DFT results

Formula; System; Functional; Remark; Result
free-standing wurtzite (P6_3mc) AlN(0001) slab with 4 cation layers; 2×2 supercell, 3 OH⁻ adsorbed on the positive surface and as many H⁺ on the negative surface per 33 Å² cell; LDA on r²SCAN+rVV10 geometries; "not checked against measurements; rough, as the bare film leaves this phase"; ΔE_rxn per pair of charges added to the faces (clean-slab reference, H2O consumed, exothermic if negative) -3.460 eV
Pmn21-HfO2 (polar orthorhombic) as a freestanding (011) slab 5 cation layers thick; indexed on a 3.4 × 5.1 × 3.8 Å cell, with 1 × (OH⁻ added on the positive face and H⁺ added on the negative face) per 43 Å² cell, faces named by its polarization as cut; LDA on r²SCAN+rVV10 geometries; "not checked against measurements; the film left that phase as it relaxed, and what it became depends on the search; rough, as the bare film leaves this phase"; ΔE_rxn per pair of charges added to the faces (clean-slab reference, H2O consumed, exothermic if negative) -0.827 eV
unsupported (111) nanosheet comprising 3 cationic layers of orthorhombic Pca21-ZrO2; top and bottom surfaces each with 4 adsorbed H2O per 46 Å² cell, polar direction c; HSE06 on r²SCAN+rVV10 geometries; "the same calculation in r2SCAN+rVV10 missed its lab check; includes the effect of the field from its faces' net charge"; integral adsorption energy per H2O, starting from the uncovered film (negative for exothermic uptake) -0.973 eV
a free-standing (001) film of 4 cation layers cut from polar orthorhombic (Pca21) Hf0.5Zr0.5O2; polar axis c, Hf and Zr in alternate planes, with 2 H2O taken up on each face per 26 Å² cell, faces named by its polarization as cut; r²SCAN on r²SCAN+rVV10 geometries; "the same calculation in r2SCAN+rVV10 missed its lab check; the film left that phase as it relaxed, and what it became depends on the search; rough, as the bare film leaves this phase"; integral adsorption energy per H2O, starting from the uncovered film (negative for exothermic uptake) -1.410 eV